Calculated properties

| Compound | System | Theory | Remark | Shortest bond from adsorbate Cl to surface La [Å] | Shortest bond from adsorbate Al to surface O [Å] | Shortest hydrogen bond (O-H···Cl, from the surface's H to the acceptor) [Å] | Largest change in Al-Cl bond length on adsorption [Å] | Largest change in Al-C bond length on adsorption [Å] |
|---|---|---|---|---|---|---|---|---|
| AlMe2Cl adsorbed on hydroxylated hexagonal La2O3(0001), with 10.0 OH per nm² | molecularly adsorbed at 0.83 per nm² | r²SCAN+rVV10 | one of several forms of this termination; the surface is metastable, as it has a lower form | 3.26 | 1.80 | 2.43 | 0.147 | 0.040 |